Computed values

HfO₈Ti₃ (Cm, #8), ε_biax = -2% in the (001) plane | PET-OMat-S (machine-learned potential) | energy relative to the unstrained structure 7.511 meV atom⁻¹ | average in-plane stress (σ_xx + σ_yy)/2 (tensile > 0) -4.861 GPa
HfS₈Zr₃ (C2/m, #12), sheared by +1.8% between the [010] and [100] axes | r²SCAN+D3(BJ) | energy relative to the unstrained structure 0.348 meV atom⁻¹ | τ 0.277 GPa
Ga₄Se₃Te (P6₃mc, #186), ε_[11̄00] = +1.5%, uniaxial | rev-vdW-DF2 | energy relative to the unstrained structure 1.205 meV atom⁻¹ | uniaxial stress (tension positive) 1.061 GPa
As₄LaSc₃Se₄ (Pm, #6), ε_biax = +0.75% in the (010) plane | PET-MAD-S 1.6 (machine-learned potential) | energy relative to the unstrained structure 0.843 meV atom⁻¹ | average in-plane stress (σ_xx + σ_yy)/2 (tensile > 0) 0.809 GPa
hanawaltite (Cl₂Hg₇O₃), ε_biax = +1% in the (001) plane | CHGNet 0.3.0 (machine-learned potential) | energy relative to the unstrained structure 0.323 meV atom⁻¹ | average in-plane stress (σ_xx + σ_yy)/2 (tensile > 0) 0.200 GPa
MgSc4Al5 (P4/mmm), +3% biaxial strain in the (001) plane | PET-MAD-S 1.6 (machine-learned potential) | energy relative to the unstrained structure 2.279 meV atom⁻¹ | average in-plane stress (σ_xx + σ_yy)/2 (tensile > 0) 0.110 GPa
In4NAs3 (P3m1), +3% uniaxial strain along [0001] | SevenNet-l3i5 (machine-learned potential) | energy relative to the unstrained structure 6.515 meV atom⁻¹ | uniaxial stress (tension positive) 2.733 GPa
GeO2 (C2/m), +1% uniaxial strain along [001] | PBEsol | energy relative to the unstrained structure 0.158 meV atom⁻¹ | uniaxial stress (tension positive) 0.248 GPa
BiFSrZn (P4/nmm, #129), ε_biax = +1% in the (001) plane | PBEsol | energy relative to the unstrained structure 1.115 meV atom⁻¹ | average in-plane stress (σ_xx + σ_yy)/2 (tensile > 0) 0.797 GPa
L10 RhTi, +3% [001] uniaxial strain, lateral dimensions fixed | PET-MAD-S 1.6 (machine-learned potential) | energy relative to the unstrained structure 8.902 meV atom⁻¹ | uniaxial stress (tension positive) 6.564 GPa
BiIn₂LaSe₄ (P2/m, #10), ε_biax = -2.4% in the (010) plane | PBEsol | energy relative to the unstrained structure 7.153 meV atom⁻¹ | average in-plane stress (σ_xx + σ_yy)/2 (tensile > 0) -1.780 GPa
Hf2CSe (P63/mmc), +0.8% biaxial strain in the (0001) plane | PET-MAD-S 1.6 (machine-learned potential) | energy relative to the unstrained structure 1.996 meV atom⁻¹ | average in-plane stress (σ_xx + σ_yy)/2 (tensile > 0) 2.514 GPa
BT2 (Pnma, #62), +1.6% [010] uniaxial strain, lateral dimensions fixed | PBEsol | energy relative to the unstrained structure 2.299 meV atom⁻¹ | uniaxial stress (tension positive) 3.730 GPa
RuNiAl2 (P4/mmm), +1% biaxial strain in the (100) plane | PET-OMat-S (machine-learned potential) | energy relative to the unstrained structure 2.763 meV atom⁻¹ | average in-plane stress (σ_xx + σ_yy)/2 (tensile > 0) 3.406 GPa
NaCl-type stannous telluride, ε_[111] = +1%, uniaxial | LDA | energy relative to the unstrained structure 0.396 meV atom⁻¹ | uniaxial stress (tension positive) 0.344 GPa
Al₃InP₄ (Amm2, #38), ε_biax = -1% in the (100) plane | GFN1-xTB (tight binding) | energy relative to the unstrained structure 1.828 meV atom⁻¹ | average in-plane stress (σ_xx + σ_yy)/2 (tensile > 0) -1.282 GPa
Lu₃O (P6₃/mcm, #193), ε_biax = -1.6% in the (101̄0) plane | r2SCAN (remark: doubtful) | energy relative to the unstrained structure 5.218 meV atom⁻¹
antiperovskite Ca3SnO (Pm-3m), +0.75% uniaxial strain along [111] | r²SCAN-L | energy relative to the unstrained structure 0.369 meV atom⁻¹ | uniaxial stress (tension positive) 0.952 GPa
Se₂Te₄W₃ (P6̄m2, #187), ε_biax = -1% in the (0001) plane | rev-vdW-DF2 | energy relative to the unstrained structure 2.759 meV atom⁻¹ | average in-plane stress (σ_xx + σ_yy)/2 (tensile > 0) -1.780 GPa
Fe5Si7 (I4mm), -1% biaxial strain in the (001) plane | r2SCAN (remark: doubtful) | energy relative to the unstrained structure 3.043 meV atom⁻¹ | average in-plane stress (σ_xx + σ_yy)/2 (tensile > 0) -3.971 GPa
Be₂Hg₂SeTe₃ (P3m1, #156), under biaxial strain of +2.4% in the (101̄0) plane, other dimensions fixed | r2SCAN | energy relative to the unstrained structure 11.35 meV atom⁻¹ | average in-plane stress (σ_xx + σ_yy)/2 (tensile > 0) 2.649 GPa
μ-Co₇Nb₆, ε_[0001] = -2%, uniaxial | PET-OMat-S (machine-learned potential) | energy relative to the unstrained structure 5.041 meV atom⁻¹ | uniaxial stress (tension positive) -5.759 GPa
Pb₇S₆Se₂Sn (P2/m, #10), ε_biax = -1.5% in the (100) plane | MACE-MPA-0 (machine-learned potential) | energy relative to the unstrained structure 3.333 meV atom⁻¹ | average in-plane stress (σ_xx + σ_yy)/2 (tensile > 0) -1.295 GPa
Hg₂S₇Zn₅ (I4̄m2, #119), ε_biax = -3% in the (001) plane | PET-MAD-S 1.6+D3(BJ) (machine-learned potential) | energy relative to the unstrained structure 9.091 meV atom⁻¹ | average in-plane stress (σ_xx + σ_yy)/2 (tensile > 0) -2.388 GPa
GaIn₇Se₅Te₃ (P3m1, #156), ε_biax = -1.5% in the (0001) plane | r²SCAN+D3(BJ) | energy relative to the unstrained structure 3.670 meV atom⁻¹ | average in-plane stress (σ_xx + σ_yy)/2 (tensile > 0) -1.248 GPa
Ga6AlN3As4 (Imm2), +1.12% shear strain between [010] and [001] | r2SCAN | energy relative to the unstrained structure 0.469 meV atom⁻¹ | τ 0.789 GPa
4H-SiC (P63mc), +1.5% shear strain between [1-100] and [11-20] | EDIP (force field) | energy relative to the unstrained structure 1.120 meV atom⁻¹ | τ 2.295 GPa
Ti2TaVN2 (P4mm), -0.5% biaxial strain in the (100) plane | PET-OMat-S (machine-learned potential) | energy relative to the unstrained structure 0.623 meV atom⁻¹ | average in-plane stress (σ_xx + σ_yy)/2 (tensile > 0) -1.702 GPa
AlGaP2Te4Se4 (P1), -0.5% uniaxial strain along [100] | MACE-MPA-0 (machine-learned potential) | energy relative to the unstrained structure 0.077 meV atom⁻¹ | uniaxial stress (tension positive) -0.156 GPa
Al₄Ga₄SSe₇ (P3m1, #156), ε_biax = +3% in the (0001) plane | r²SCAN+D3(BJ) | energy relative to the unstrained structure 16.12 meV atom⁻¹ | average in-plane stress (σ_xx + σ_yy)/2 (tensile > 0) 3.373 GPa
CrMn₃Ni₂ (Amm2, #38), ε_biax = +2.4% in the (001) plane | r2SCAN (remark: doubtful: two programs disagree under PBEsol) | energy relative to the unstrained structure 16.43 meV atom⁻¹
silver tetracyanoborate (P4̄3m, #215), ε_biax = +0.8% in the (001) plane | PET-OMat-S (machine-learned potential) | energy relative to the unstrained structure 0.011 meV atom⁻¹ | average in-plane stress (σ_xx + σ_yy)/2 (tensile > 0) 0.052 GPa